First-principles data

According to r2SCAN meta-GGA, one F atom replacing one O atom in amorphous In-Ga-Zn oxide (In:Ga:Zn atomic ratio 2:1:1) (fourfold oxygen site, bonds of 1.86 and 1.88 Å to Ga, 2.10 Å to Zn and 2.14 Å to In before defect formation) (remark: a learned potential made the glass; not checked against measurements; one site in one model; includes a lasting rearrangement of the glass) has a Fermi level, counted upwards from the conduction band minimum, at which the ion takes two electrons and parts into a neutral O vacancy and a distant ion (charge +1) of 0.90 eV.

According to LAK on r²SCAN geometries, an In atom (bonded to 5 O; 3.95 Å from the defect) at interstitial H (charge -1; as H on metal; nearest metals Zn at 1.6 Å, Zn at 1.8 Å, Zn at 2.9 Å, In at 2.9 Å and In at 3.1 Å) in non-crystalline In-Zn oxide of metal composition In:Zn = 2:1 (remark: such values missed their lab check, which had only other elements; a learned potential made the glass; usually not the lowest form at this charge) has a quadrupole coupling constant C_Q of ¹¹⁵In of 432 MHz.

At the r²SCAN on HSE06 geometries level, Be on Si's site next to S on C's site in 4H-SiC [P63mc] (4H polytype, charge +1, spin 1/2, on the hexagonal site of Si and the quasi-cubic site of C, about C1 symmetry, nucleus: Be with 2 C at 1.77 Å and 1 S at 2.09 Å, part of the defect, 2.08 Å from the atom with the most spin) shows a ⁹Be isotropic hyperfine interaction constant a of 3.11 MHz, an axial component b of the beryllium-9 hyperfine tensor (A∥ = A_iso + 2b) of -1.63 MHz, a ⁹Be quadrupole coupling constant of -1.56 MHz and a spin density integrated over the atom's Voronoi cell of 0.052 electrons.

According to TASK on r²SCAN geometries, GaAlAs2 (P-4m2) containing 1.4×10²¹ Si atoms/cm³ in place of 6.25% of the As atoms (ordered alloy, periodically repeated neutral dopants, lattice constants fixed at the undoped r2SCAN values, no SOC) (remark: not checked against measurements) has a M_rms·V_cell for dopant scattering of holes (q = 0.78 Å⁻¹, states 0.23 eV from E_v) of 110 eV Å³.